Simulation summary

At the r²SCAN on r²SCAN+rVV10 geometries level, intact adsorbed hexafluoroacetylacetone (enol) on adsorbate-free Pd (111) facet (coverage 0.95 per nm²) shows a work function with the adsorbate present of 5.47 eV.
According to r²SCAN on r²SCAN+rVV10 geometries, intact adsorbed SiCl2 on adsorbate-free Ir (111) facet (coverage 0.98 per nm²) (remark: at best metastable, as a reacted form is lower) has a work function with the adsorbate present of 5.45 eV.
At the r²SCAN on r²SCAN+rVV10 geometries level, intact adsorbed SiMe3(OH) on clean NiSi(010) (Pnma setting, b the shortest axis) (coverage 0.89 per nm²) (remark: the thin slab distorts; the surface is metastable, as it has a lower form) shows a work function with the adsorbate present of 3.65 eV.
At the r²SCAN on r²SCAN+rVV10 geometries level, intact adsorbed HI on bare Rh(111) (coverage 1.01 per nm²) (remark: at best metastable, as a reacted form is lower) shows a work function with the adsorbate present of 4.47 eV.